Simulation summary

* NiAgAl₂ in R3m, #160, (0001) in-plane biaxial strain of +3%: GGA-PBE theoretical bandgap energy 0.0 eV
* Ba₂TiMoO₆ in P4/mmm, #123: WC theoretical bandgap energy 0.0 eV
* Pd₈PI in P-4, #81: HSE theoretical bandgap energy 0.0 eV
* SiGe₂N₄ in P2₁/m, #11: HSE theoretical bandgap energy 4.5 eV